Computed values

gas-phase dissociative electron attachment e⁻ + ZrCpBr2 → ZrBr2⁻ + Cp / ωB97M-V//ωB97X-D3(BJ) (remark: not checked against measurements; a ground state's spin is unsure) / minimum energy thermochemically required for the reaction at 0 K 3.17 eV
the gas-phase dissociative electron attachment e⁻ + nPr → C2H4 + CH3⁻, parent molecule: propyl radical / B2GP-PLYP-D3(BJ)//ωB97X-D3(BJ) (remark: not checked against measurements) / minimum energy thermochemically required for the reaction at 0 K 1.02 eV
gas-phase dissociative ionization e⁻ + SeHMe → SeMe + H⁺ + 2 e⁻ / PBE0-D3(BJ)//ωB97X-D3(BJ) (remark: not checked against measurements) / minimum energy thermochemically required for the reaction at 0 K 16.72 eV
the gas-phase ion-pair formation e⁻ + Zn(EtCp)2 → Zn(EtCp)⁺ + EtCp⁻ + e⁻ / ωB97M-V//ωB97X-D3(BJ) (remark: not checked against measurements) / minimum energy thermochemically required for the reaction at 0 K 8.17 eV
gas-phase ion-pair formation e⁻ + SnH(OMe) → SnH⁺ + OCH3⁻ + e⁻ / PBE0-D3(BJ)//ωB97X-D3(BJ) (remark: not checked against measurements) / minimum energy thermochemically required for the reaction at 0 K 9.08 eV
the gas-phase dissociative ionization e⁻ + CHF2I → CHF2⁺ + I + 2 e⁻ / r2SCAN-D4//ωB97X-D3(BJ) / minimum energy thermochemically required for the reaction at 0 K 10.97 eV
gas-phase dissociative ionization e⁻ + GeMe3(OAc) → GeMe2(OAc)⁺ + CH3 + 2 e⁻ / PBE0-D3(BJ)//ωB97X-D3(BJ) (remark: not checked against measurements) / minimum energy thermochemically required for the reaction at 0 K 9.04 eV
the gas-phase dissociative electron attachment e⁻ + PdBr2 → PdBr + Br⁻ / ωB97M-V//ωB97X-D3(BJ) (remark: not checked against measurements) / minimum energy thermochemically required for the reaction at 0 K -1.66 eV